crystal & symmetry & system & method & result \\
\hline
Al4CO4 & No. 36 & uniaxial [010] strain of -2% & r2SCAN & d_max from C to its first coordination shell 1.951 Å; ⟨ε⊥⟩ 0.529 % \\
Ge5C & P21 & +4.5% uniaxial strain along [010] & r2SCAN & d_max from C to its first coordination shell 2.172 Å; ⟨ε⊥⟩ -2.191 % \\
Sn3Si5GeC3 & Cm & +3% biaxial strain in the (001) plane & r2SCAN & d_max from C to its first coordination shell 2.306 Å; strain perpendicular to the (001) plane -0.941 % \\
Ge7C & Amm2 & +0.8% biaxial strain in the (001) plane & r2SCAN & d_max from C to its first coordination shell 2.254 Å; strain perpendicular to the (001) plane -0.606 % \\
CN & Pnnm & +1% uniaxial strain along [010] & HSE06 & d_max from C to its first coordination shell 1.594 Å; ⟨ε⊥⟩ -0.168 % \\